DFT results

Sm2RhGe3 in P6_3/mmc, (11-22) surface | r²SCAN | vacuum work function 3.6 eV
Ta4W5 in I4/mmm, (110) surface | r²SCAN | vacuum work function 4.8 eV
MnPdGe in P-62m, (10-11) surface | r²SCAN | vacuum work function 4.4 eV
Ca3Cu8Sn4 in P6_3mc, (10-10) surface | r²SCAN | vacuum work function 2.9 eV
Zn5Al7 in Pmm2, (130) surface | r²SCAN | vacuum work function 4.0 eV
GdYAl4 in F-43m, (100) surface | r²SCAN | vacuum work function 3.3 eV
Hf4C3 in R-3m, (10-17) surface | r²SCAN | vacuum work function 3.8 eV
HfTa3Si2 in Fmm2, (100) surface | r²SCAN | vacuum work function 4.5 eV
CuPdS2 in C2/m, (20-1) surface | r²SCAN | vacuum work function 6.1 eV
TiTaMo in C2/m, (11-2) surface | r2SCAN+rVV10 | vacuum work function 4.7 eV
La3SiCl3 in I4_132, (310) surface | r²SCAN | vacuum work function 2.4 eV
Nb2IrAl3 in P6_3/mmc, (11-20) surface | r²SCAN | vacuum work function 4.0 eV
La3N2 in P-3m1, (10-11) surface | r2SCAN+rVV10 | vacuum work function 2.7 eV
Mn2Fe3Ge in P6_3/mmc, (10-11) surface | r²SCAN | vacuum work function 3.9 eV
Hf2CuSi4 in Cmcm, (170) surface | GGA-PBEsol | vacuum work function 4.4 eV
DyPdIn5 in P4/mmm, (113) surface | r²SCAN | vacuum work function 4.0 eV
Nb2Ru3Ge2 in R3m, (11-20) surface | r²SCAN | vacuum work function 4.3 eV
Zr3Ru4In in R-3m, (0001) surface | r²SCAN | vacuum work function 4.3 eV
YGaGe in P6_3/mmc, (11-20) surface | r²SCAN | vacuum work function 4.0 eV
Sc16GaGe7Se32 in P-43m, (100) surface | GGA-PBEsol | vacuum work function 4.4 eV
Er5Ge3C in P6_3/mcm, (10-11) surface | r²SCAN | vacuum work function 2.9 eV
Ta3Rh in Pm-3n, (111) surface | GGA-PBEsol | vacuum work function 4.0 eV
L11 PdPt, (02-21) surface | r²SCAN | vacuum work function 5.3 eV
Sr4GaSb in Pnma, (210) surface | r2SCAN+rVV10 | vacuum work function 3.0 eV
Sr2CuO2Se in P4/mmm, (001) surface | r²SCAN | vacuum work function 5.4 eV
CaB4 in P4/mbm, (101) surface | r²SCAN | vacuum work function 4.0 eV
Zr4Sn2CN in Pmma, (011) surface | r²SCAN | vacuum work function 3.5 eV
BaTi4O6 in P4/mmm, (201) surface | r²SCAN | vacuum work function 2.3 eV
ScZrN2 in R-3m, (10-14) surface | r²SCAN | vacuum work function 2.0 eV
Y3Mg2Pd3 in Cmcm, (133) surface | r²SCAN | vacuum work function 3.5 eV
Ta6Zn7 in R-3m, (11-26) surface | r²SCAN | vacuum work function 4.4 eV
Hf3Pb in I4/mmm, (100) surface | r²SCAN | vacuum work function 3.9 eV